First-principles data

Within r2SCAN on HSE06 geometries, the point defect Ni$_\text{Y}$ in cubic yttrium(III) oxide (charge -2, spin 1/2, on the Y site with 6 O at a mean 2.28 Å, about C1 symmetry) is found to have a combined contribution of all nickel atoms to the net spin magnetisation of 1.01 electrons, a combined contribution of all oxygen atoms to the net spin magnetisation of 0.03 electrons and a combined contribution of all yttrium atoms to the net spin magnetisation of -0.04 electrons.